First-principles data

Task: estimate the PBEsol on r²SCAN geometries result for interstitial Co in amorphous Ta₃N₅ (EF halfway between the valence and conduction band edges) (remark: not checked against measurements; a learned potential made the glass).
Answer: equilibrium charge state 3 e

Task: estimate the HSE06 on r²SCAN geometries result for Sn_Zn at a perfect a-type screw dislocation in the basal plane in ZnO (No. 186) (Burgers vector 1/3⟨11-20⟩, line along ⟨11-20⟩, core structure: shuffle set, in the middle of a six-membered ring, one defect per 12.9 Å of line) (remark: not checked against measurements).
Answer: stable q (core site, EF − EV = Eg/2) 2 e, ground-state charge of the defect in bulk material away from the dislocation, EF at the middle of the band gap 2 e, (+2/0) transition level above the bulk valence band maximum for the defect at the dislocation core 2.32 eV and bulk defect level (+2/+1) above Ev 2.31 eV